Simulation summary

ThP2 [Pnma] by DFT-r2SCAN => reflectivity for light of wavelength 450 nm 53 %, reflectivity for light of wavelength 550 nm 49 %, reflectivity for light of wavelength 633 nm 47 %, reflectivity for light of wavelength 650 nm 46 %